Simulation summary

CHGNet 0.3.0 (machine-learned potential) run on corundum-type indium oxide (space group R-3c), +1.5% biaxial strain in the (0001) plane finished: energy relative to the unstrained structure = 3.889 meV per atom, mean in-plane normal stress in the tension-positive convention = 2.977 GPa
PBE run on TiSiC2 (space group R3m) finished: Debye temperature (elastic) = 649.9 K
PBEsol run on Fe4TeSeO12 (space group Cmmm) finished: average volume per atom = 9.5 Å3/atom
PBEsol run on CuAuIn (space group Imma) (remark: doubtful: it includes the strain energy of another functional's geometry) finished: heat of formation = -0.05 eV/atom